r2SCAN+rVV10 gives m-phase ZrO2 (P21/c) with a cerium content of 6.25% of all cations (in-plane lattice fixed to the polar phase's (001) plane at +1% biaxial strain, most stable orientation of this phase, one Zr30Ce2O64 special quasirandom structure) a mean Born effective charge of Ce of 5.53 e, a mean Born effective charge of Zr of 5.32 e and a mean Born effective charge of O of -2.67 e. r2SCAN+rVV10 predicts that Ce-doped tetragonal Hf0.5Zr0.5O2 (P42/nmc) with 6.25% of the cation sites substituted (in-plane lattice fixed to the polar phase's (001) plane at -1% biaxial strain, most stable orientation of this phase, one Hf15Zr15Ce2O64 special quasirandom structure) has a mean Born effective charge of Ce of 5.38 e, a mean Born effective charge of Hf of 5.35 e, a mean Born effective charge of Zr of 5.44 e and a mean Born effective charge of O of -2.70 e.